amorphous indium zinc oxide with an atomic In:Zn ratio of 1:2, O atom (bonded to 1 In and 3 Zn at 1.93 to 2.21 Å), pristine, quenched model 7 / HSE06 on r²SCAN geometries (remark: such values missed their lab check; a learned potential made the glass) / ¹⁷O quadrupole coupling constant (C_Q): -1.47 MHz